Calculated properties

compound, space group, functional, cell volume per atom [Å³ per atom]
AlNiLa3S7, P63, r²SCAN, 22.7